Simulation summary

compound & symmetry & system & functional & remark & result \\
\hline
Al_Ga near the a-HfO$_2$/a-InGa$_3$Zn$_2$O$_8$ interface & - & distance from interface 1 into the amorphous InGa$_3$Zn$_2$O$_8$: 3.0 Å & TASK & one site in one model; shallow levels aren't counted & thermodynamically stable charge state for all Fermi levels in the gap of amorphous InGa$_3$Zn$_2$O$_8$ 0.00 e \\
RhO adsorbate on Rh(111) & - & - & rev-vdW-DF2 & - & total net Bader charge summed over the adsorbate atoms -0.46 e; ΔΦ$_{ads}$ at an area of 1.01 nm² per adsorbate -0.33 eV; harmonic ν$_{max}$ of the adsorbate 457 cm-1 \\
clean Cu(111) surface & - & 1,3-diisopropylimidazol-2-ylidene adsorbed, slab cell with a surface area of 1.48 nm² & transition-state theory on r²SCAN+rVV10 & - & activation energy for molecular desorption from the Arrhenius equation at 250 °C 2.22 eV; log10 A (s⁻¹), molecular desorption, 250 °C 17.9; decadic logarithm of the molecular desorption rate constant in s⁻¹ at 150 °C -8.6; decadic logarithm of the molecular desorption rate constant in s⁻¹ at 250 °C -3.5; decadic logarithm of the molecular desorption rate constant in s⁻¹ at 350 °C -0.1; decadic logarithm of the molecular desorption rate constant in s⁻¹ at 450 °C 2.4 \\
one Al atom on free-standing monolayer 1H-WSe2 with one W vacancy & - & where it lands from above & r²SCAN+rVV10 & this method missed its lab check & height above the mid-plane of the sheet 0.00 Å \\
reaction of NH$_2$OH, via its O atom, with the SnO$_2$ cluster model Sn(OH)$_3$-OSn(OH)$_3$ that breaks the Sn–O bond in aqueous solution & - & plus 3 explicit H2O, etchant conc. 1 M, route beginning with attachment of the incoming group to the metal & PBE0-D3(BJ)/SMD//B3LYP-D4 & this method missed its lab check; the metal has fewer neighbors than in many solids, so may react far more easily than its film; the metal may hold too few waters; ωB97M-V's barriers on metals are below measured ones; forms with a further bridge, which can be much lower, were left out & Δ‡G at 25 °C (greatest increase from the reactants or any preceding local minimum) 45.3 kJ mol⁻¹; common logarithm of the transition-state theory (TST) rate per bond per second in 1 molar etchant at 25 °C 4.9 \\
gas-phase reaction Al(EtCp)I2 → AlHI2 + cyclo[C(CHCH3)CHCHCHCH] & - & - & transition-state theory on CCSD(T)//PBE0-D3(BJ) with Lindemann falloff & the same calculation in ωB97M-V missed its lab check on main-group rates; a bond opens before this saddle, over an unknown barrier & upper-limit log10 k (k in s⁻¹) at 300 °C with 100 Pa of N$_2$ as bath gas -4.2 \\
amorphous TiO$_2$ with 4.1×10¹⁴ OH/cm² & - & reaction [C5H5N]H* + HfCl4 → [C5H5N]HfCl3* + HCl at a full inhibitor layer of pyridine (bound by pyridine + H* → C5H6N*; 1.4 per nm²), slab cell with a surface area of 1.46 nm² & optB88-vdW//r²SCAN+rVV10 & not checked against measurements; one patch of a glass that a learned potential made; the reference layer relaxed to a lower form & energy of the separated products relative to the separated reactants -1.01 eV \\
(2×1)-reconstructed Si$_{0.5}$Ge$_{0.5}$(100) surface with each dimer atom terminated by one chlorine atom & - & etch step (*Ge)2(*GeCl)SiCl + HCl(g) → (*Ge)(*GeCl)SiCl2 + *GeH (HCl breaking the Si-Ge back bond), at the silicon atom that originally has one 2.04 Å Si-Cl bond and 2.38, 2.39 and 2.46 Å Si-Ge bonds, losing the 2.38 Å bond, 1.22 nm² per cell & r²SCAN+rVV10 & its k-points omit Γ, so the gap may be too wide; one random arrangement of the alloy & slab HOMO energy vs. vacuum before the reaction step -6.31 eV; energy of the lowest unoccupied state of the initial slab, referenced to vacuum -4.82 eV \\
cation-deficient wurtzite Al$_{0.75}$Sc$_{0.25}$N with 2.08% of cation sites vacant to compensate Hf on 6.25% of cation sites & - & (0001) growth plane, -2% biaxial strain, disorder represented by a single quasi-random Al$_{32}$Sc$_{12}$Hf$_3$N$_{48}$ supercell & LDA & not checked against measurements & basal-plane static dielectric constant at fixed strain 9.69; clamped static relative permittivity along the c axis 14.42 \\
aqueous [TiOF4]²⁻ & - & distorted square pyramidal, singlet & B3LYP-D4/C-PCM with no outer waters & - & Ti–F bond length 1.915 Å; r(Ti-oxo) 1.675 Å \\
CoCl$_2$(10$\bar{1}$4) surface & - & reaction Co* + 2 Cl* + 2 NMe3(g) → Co vacancy + CoCl2(NMe3)2(g) at a top Co atom (originally bonded to 5 Cl), A = 1.49 nm² per surface cell & RPBE//r²SCAN+rVV10 & not checked against measurements & overall reaction energy, normalized per atom removed -0.54 eV \\
clean Mo(110) surface & - & Br atom (bonded to 3 Mo of the surface; one of 2 alike) of reacted Br2 (split into 2 × Br (on Mo)), 0.89 nm⁻² coverage & RPBE ΔSCF on r²SCAN+rVV10 geometries & other products may be lower & Fermi-referenced Br 3d5/2 XPS binding energy calibrated to a single measured peak 69.71 eV \\
amorphous mixed oxide of indium, gallium and zinc in the atomic proportions 5:1:3 & - & O atom (neighbours Zn at 1.87 Å (which has 3 O), Zn at 2.01 Å (4 O), In at 2.16 Å (5 O), In at 2.34 Å (6 O); 3.56 Å from the defect) at an O vacancy (charge +1; the missing O was bonded to 2 In, 1 Ga and 1 Zn; nearest metals Ga at 1.8 Å, Zn at 2.0 Å, In at 2.5 Å, In at 3.0 Å and Ga at 3.5 Å) & LAK on r²SCAN geometries & a learned potential made the glass; this form is never the stable one in HSE06 & s-channel spin population in the atom's projector augmented-wave sphere 0.003 electrons; p-projected spin density integrated over the atomic PAW sphere 0.061 electrons \\
gas-phase dissociative electron attachment e⁻ + TaPhF4 → TaPhF3⁻ + F & - & - & PBE0-D3(BJ)//ωB97X-D3(BJ) & not checked against measurements & 0 K thermochemical threshold energy 4.83 eV \\
post-reactive complex in the gas-phase reaction of GaF$_3$ with HI to give GaF$_2$I and HF & - & 2S+1 = 1 & PBE0-D3(BJ)//ωB97X-D3(BJ) & not checked against measurements & relative enthalpy at 298 K (vs. separated reactants) -100.2 kJ mol⁻¹ \\
low-density amorphous InGaZnO$_4$ (5.24 g/cm³) & - & O atom (bonded to 2 In and 2 Zn; 3.19 Å from the defect) at an O vacancy holding one H (charge -1; as H on metal; the missing O was bonded to 2 In and 2 Zn; nearest metals Zn at 2.1 Å, In at 2.2 Å, In at 2.3 Å, Zn at 2.3 Å and Ga at 3.4 Å) & r2SCAN & not checked against measurements; a learned potential made the glass; it may ionize in a larger cell; metals trap two of the electrons, and in HSE06 such forms are almost never as stable as charge +1; without the cell's charged background, about 0.2 eV higher per unit of positive charge; with the core hole its sign may differ & O 1s XPS binding energy shift (initial-state approximation) referenced to the mean of all O sites in the defect-free film 0.21 eV; O 1s BE shift (initial state only, same atom, defective minus pristine) -0.12 eV \\
adsorbed palladium cluster of 2 atoms on the clean W-terminated WC(0001) surface & - & putative global minimum, unreacted with the surface & r²SCAN+rVV10 & this method missed its lab check; this method wrongly makes the bulk metal magnetic & per-atom energy with the bulk metal as zero -0.47 eV \\
acid dissociation [Zn(OH)(H$_2$O)$_5$]⁺(aq) ⇌ [Zn(OH)$_2$(H$_2$O)$_3$](aq) + H$_2$O + H⁺(aq) & - & - & PBE0-D3(BJ)/SMD//B3LYP-D4 with no outer waters and a literature proton hydration energy & the same calculation in ωB97M-V/SMD missed its lab check; the method's mean absolute error on like measurements is 4.1 log units & negative base-10 logarithm of the acid dissociation constant at 25 °C 9.3 \\
AlN(0001), with NH2 on three in four of the top Al atoms and NH3 on the rest & - & reaction MoO2Br2 → MoO2Br2* (in which the surface's N-H bond parts), 1.00 nm² cell, gas at 10 Pa & transition-state theory on optB88-vdW//r²SCAN+rVV10 & r2SCAN+rVV10 missed its lab check on sticking probabilities; includes a surface proton's move; the polar slab has an unscreened field; the product can fall back, so it assumes a further step that takes 1 s; with estimated vibrations & log10 of the site-normalized net reaction rate in s⁻¹ at 150 °C, with competing channels neglected -6.4; log10 of the site-normalized net reaction rate in s⁻¹ at 250 °C, with competing channels neglected -8.0; log10 of the site-normalized net reaction rate in s⁻¹ at 350 °C, with competing channels neglected -9.0; log10 of the site-normalized net reaction rate in s⁻¹ at 450 °C, with competing channels neglected -9.7 \\
gaseous Te(iPr)Cl & - & name: chloro(isopropyl)tellurium & ωB97X-D3(BJ) & - & zero point energy (ZPE) 2.599 eV \\
clean W(110) surface & - & reaction MoOCl4 → MoOCl3* + Cl* at a full inhibitor layer of 3-hexyne (bound by hexyne → C6H9* + ½ H2; 3.4 per nm²), lateral cell area 1.48 nm², under 10 Pa of gas & transition-state theory on rev-vdW-DF2//r²SCAN+rVV10 & not checked against measurements; a product has no bond to the surface, and might desorb; each molecule is taken to wait as the bound ion; its electronic state is in doubt; with estimated vibrations & log10 of the reverse rate constant in s⁻¹ at 400 °C 4.6 \\
the gas-phase reaction Ru(C6H6)(cod) → Ru(C6H6) + cod & - & cod: 1,5-cyclooctadiene & ωB97M-V//PBE0-D3(BJ) & not checked against measurements; unsure, as CCSD(T) disagrees & bond-breaking enthalpy at 298 K 341.1 kJ mol⁻¹; Gibbs free energy change of the reaction at 298 K and 1 bar 277 kJ mol⁻¹; Gibbs free energy change of the reaction at 500 K and 1 bar 232 kJ mol⁻¹; Gibbs free energy change of the reaction at 700 K and 1 bar 189 kJ mol⁻¹ \\
InAs (space group F-43m) doped with 6.6×10²⁰ cm⁻³ C occupying 3.7% of the In sublattice & - & ordered doping with neutral centers, lattice parameters constrained to undoped r2SCAN+rVV10 values, excluding spin-orbit coupling & HSE06 on r²SCAN geometries & not checked against measurements & calculated band gap of the pristine host 0.399 eV \\
α-cristobalite SiO2(101) with 4.9 single silanols per nm² & - & surface O atom (bonded to H and Si, and to Al of the adsorbate; 0.1 Å below the adsorbate-free surface's top heavy atom) beside the adsorbed product of the step O-AlEt2* + NH3 → O-AlEt(NH2)* + C2H6 (earlier: AlEt3 monomer binds at O-H and loses Et as C2H6), coverage 0.61 per nm² & r²SCAN ΔSCF on r²SCAN+rVV10 geometries & its lab check passed, but had no case like this; the product may have lower forms & oxygen 1s ionisation energy referred to the adsorbate-free surface's vacuum level after calibration against a single measured line 540.03 eV; O 1s core-level shift with respect to the substrate line 2.06 eV; initial-state term of ΔE$_B$(O 1s) relative to the substrate line 1.75 eV; final-state contribution to the O 1s core-level shift relative to the substrate peak 0.31 eV \\
amorphous Si3N4 & - & one N2 molecule, at one cell's lowest site, centred 2.61 Å from the nearest atom of the undisturbed glass, closest contact N to Si 2.21 Å & r²SCAN+rVV10 & not checked against measurements; a learned potential made the glass; for the intact gas, which may also react with the glass & solution energy (relative to the free gas, negative if bound) 0.57 eV; E$_{sol}$(with ZPE) − E$_{sol}$(without ZPE) 0.08 eV \\
gaseous 1,3-C4F6 & - & name: hexafluoro-1,3-butadiene & binary-encounter-Bethe (BEB) theory on Hartree-Fock orbitals with an ωB97M-V threshold & its ionization threshold is unsure & maximum total electron ionization cross section σ$_{max}$ 11.2 Å² \\
amorphous In-Ga-Zn oxide (In:Ga:Zn = 3:1:2) & - & O atom (bonded to 2 In and 1 Zn; 3.36 Å from the defect) at interstitial H (charge -1; as H on metal; nearest metals Ga at 1.7 Å, In at 1.9 Å, Zn at 2.2 Å, Ga at 3.0 Å and In at 3.4 Å) & HSE06 on r²SCAN geometries & such values missed their lab check; a learned potential made the glass; the structure isn't a minimum in HSE06; usually not the lowest form at this charge & oxygen-17 quadrupolar coupling C_Q 4.55 MHz \\
rhombohedral LN & No. 161 & nickel interstitial defect & r2SCAN & a lower state may be missing & N$_{unpaired}$ (q = +4) 0.0; N$_{unpaired}$ (q = +2) 2; N$_{unpaired}$ (q = +1) 1; N$_{unpaired}$ (q = 0) 0.0; μ_Ni in the PAW sphere at defect charge state q = +2 1.57 μ_B; μ_Ni in the PAW sphere at defect charge state q = +1 1.04 μ_B \\
amorphous mixed oxide of indium, gallium and zinc in the atomic proportions 1:3:2 & - & O atom (neighbours Ga at 1.90 Å (which has 4 O), Ga at 2.04 Å (5 O), Zn at 2.05 Å (4 O); 2.38 Å from the defect) at an O vacancy (charge +2; the missing O was bonded to 2 In, 1 Ga and 1 Zn; nearest metals In at 2.1 Å, Ga at 2.2 Å, Zn at 2.5 Å, Zn at 3.6 Å and In at 3.6 Å), broadening = 1 eV, energy calibrated to expt. ZnO peak & r²SCAN with half a core hole & not checked against measurements; a learned potential made the glass & O K-edge σ$_{abs}$ at peak 1 of 3 0.97 Mb; oxygen K-edge photoabsorption cross section at peak 2 of 3 1.18 Mb; photoabsorption cross-section σ at the 3rd of 3 O K-edge peaks 0.87 Mb \\
CH$_3$Br adsorbed on the Si-terminated TiSi(210) surface (b < c < a) & - & - & rev-vdW-DF2 & - & vibrational zero-point energy change accompanying adsorption 0.02 eV; total net Bader charge summed over the adsorbate atoms -0.04 e; ΔΦ$_{ads}$ at an area of 0.97 nm² per adsorbate -0.66 eV; harmonic ν$_{max}$ of the adsorbate 3102 cm-1 \\
an isolated pair of neutral Ca and Se atoms & - & lowest electronic state found, the interaction energy over the bare nuclei's repulsion & scalar-relativistic r²SCAN & not checked against measurements & interatomic screening function at 1.2 Å separation 0.00631; interatomic screening function at 1.3 Å separation 0.00459; interatomic screening function at 1.4 Å separation 0.00330; interatomic screening function at 1.5 Å separation 0.00233; interatomic screening function at 1.6 Å separation 0.00154; interatomic screening function at 1.8 Å separation 0.000364 \\
single Ru adatom on diamond(111), with one H on each top C atom & - & - & transition-state theory on PBEsol & the same calculation in r2SCAN+rVV10 missed its lab check on barriers; it has partly or wholly broken a bond of the surface; assumes that the spin changes freely along the path; the prefactor is assumed, and may be tenfold off; only a scale, as the barrier is under 3 kT & per-path rate constant for hopping in the lowest-barrier direction at 250 °C 9.7e+11 s⁻¹; per-path rate constant for hopping in the lowest-barrier direction at 400 °C 2.1e+12 s⁻¹ \\